DFT results

* amorphous HfO2 film with TiN(001) top and bottom electrodes, O atom (bonded to 2 Hf at 1.92 to 2.01 Å with an angle of 130°; 2.6 Å from the defect's centre; 4.2 Å into the amorphous HfO2 from the electrode's outer plane) at F on O's site (2.0 Å into the amorphous HfO2 from the electrode's outer plane) in a stack: LAK ΔSCF on r2SCAN geometries (remark: atoms' shifts narrowly missed their lab check; one small model of the interface; the stack has a lower, rebuilt form) O 1s core-level shift relative to the same atom in the defect-free structure 0.20 eV
* GaAl7N8 [Cm, monoclinic], Au replacing Ga, an ordered alloy: HSE06 E_ZPL (hole capture, initial charge -2) 2.62 eV, lattice reorganization energy λ (h⁺ capture, initial q = -2) 0.53 eV, ⟨ħω⟩ (h⁺ capture, initial q = -2) 74 meV, lower bound to the Huang-Rhys S factor for hole capture at a centre in charge state -2 7.1, ΔE_b (classical, nonradiative hole capture, q = -2) 2.05 eV, peak photon energy emitted if hole capture by the -2 charge state is radiative 2.09 eV
* CuInP2S6-type monolayer of AgBiP2Se6 in its polar form, the polar form is taken with its dipole pointing up, doped by two symmetric gates, carriers at 300 K, atoms held fixed, steps are vacuum above minus below, each extrapolated to the plane midway between the outermost atoms: PBEsol (remark: not checked against measurements) potential step ΔV at 10×10¹³ cm⁻² hole doping 137.9 mV, potential step ΔV at 3×10¹³ cm⁻² hole doping 176.8 mV, potential step ΔV at 1×10¹³ cm⁻² hole doping 187.5 mV, electrostatic potential jump in the absence of free carriers 192.7 mV, potential step ΔV at 1×10¹³ cm⁻² electron doping 184.4 mV, potential step ΔV at 3×10¹³ cm⁻² electron doping 179.7 mV
* amorphous Ga-Zn oxide (Ga:Zn = 1:2), O atom (bonded to 1 Ga and 2 Zn; 2.79 Å from the defect) at an O vacancy holding one H (charge -1; as H on metal; the missing O was bonded to 1 Ga and 2 Zn; nearest metals Zn at 1.3 Å, Zn at 2.0 Å, Ga at 2.7 Å, Ga at 3.2 Å and Ga at 3.4 Å): r2SCAN (remark: not checked against measurements; a learned potential made the glass; metals trap two of the electrons, and in HSE06 such forms are almost never as stable as charge +1; without the cell's charged background, about 0.2 eV higher per unit of positive charge; with the core hole its sign may differ) initial-state oxygen 1s core-electron binding energy minus its mean value in the film without defects -0.62 eV, O 1s binding energy shift in the initial-state approximation, relative to the same atom without the defect -0.06 eV